Simulation summary

Within PBE0, cubic perovskite CsPbF$_{3}$ is found to have a magnetic moment of 0.00 μ_B/atom. V$_{3}$N$_{2}$ (R$\bar{3}$c, rhombohedral) was studied in DFT-r2SCAN, where its magnetic moment equals 0.00 μ_B/atom.